First-principles data

We ran r²SCAN on HSE06 geometries on a complex of a F-on-O substitution and a Lu-on-Hf substitution (F<sub>O</sub>–Lu<sub>Hf</sub>) in monoclinic hafnium dioxide (charge +1, spin 1/2, on the O site with 3 Hf at a mean 2.08 Å, about C1 symmetry, nucleus: Hf with 7 O at 2.04 to 2.24 Å, 2.15 Å from the atom with the most spin) and found that its net spin within the atom's Voronoi cell is -0.012 electrons. When a Re-on-Si substitution (Re<sub>Si</sub>) in 4H-silicon carbide (4H polytype, charge +1, spin 1, on the quasi-cubic site of Si, about C3v symmetry, nucleus: Re with 4 C at 1.97 to 1.99 Å, part of the defect and with the most spin) is calculated with r²SCAN on HSE06 geometries, the net spin within the atom's Voronoi cell is 1.371 electrons.